formula, space group, case, theory, remark, solute-vacancy binding energy (positive if they attract) [eV]
CTa, #225, "Sb diffusion via vacancies, on the Ta sublattice, in a pair with one Ta vacancy", RPBE on r2SCAN geometries, not checked against measurements, 0.10
TiB2, P6/mmm, "Pt migration by the vacancy mechanism, on Ti's site, paired with a vacancy of Ti", r²SCAN, not checked against measurements; may not be converged with the cell's size, 0.67
MoP, P-6m2, "Ge migration by the vacancy mechanism, on Mo's site, paired with a vacancy of Mo", r²SCAN, not checked against measurements; a structure wasn't relaxed in its final electronic state, 0.37
Al2Pt, #225, "Cr diffusion via vacancies, on the Al sublattice, in a pair with one Al vacancy", RPBE on r2SCAN geometries, not checked against measurements, -0.02
Si2Ti, #63, "Os diffusion via vacancies, on the Ti site, paired with a V_Ti, axes a < c < b", PBEsol on r2SCAN geometries, not checked against measurements, 0.20
CoSi2, Fm-3m, "Rh migration by the vacancy mechanism, starting from Rh on Si's site and a vacancy of Si, whose lowest pair has Rh moved to Co's site", optB86b-vdW on r2SCAN geometries, not checked against measurements; the host rearranges differently round the pair and the lone vacancy, 0.58
ZrN, Fm-3m, "Be migration by the vacancy mechanism, on N's site, paired with a vacancy of N", RPBE on r2SCAN geometries, not checked against measurements, 0.19
Ti2N, P42/mnm, "In migration by the vacancy mechanism, on Ti's site, paired with a vacancy of Ti", PBEsol on r2SCAN geometries, not checked against measurements; the host rearranges differently round the pair and the lone vacancy, 1.09
CHf, #225, "Sb diffusion via vacancies, on the C sublattice, in a pair with one C vacancy", RPBE on r2SCAN geometries, not checked against measurements, 0.18
RuSi, Pm-3m, "Ga migration by the vacancy mechanism, on Si's site, paired with a vacancy of Si", RPBE on r2SCAN geometries, not checked against measurements; may not be converged with the cell's size, -0.11
CTi, #225, "Rh diffusion via vacancies, on the Ti sublattice, in a pair with one Ti vacancy", PBEsol on r2SCAN geometries, not checked against measurements, 0.91
Pd2Si, #189, "Al diffusion via vacancies, on the Pd sublattice, in a pair with one Pd vacancy", r²SCAN, not checked against measurements, 0.10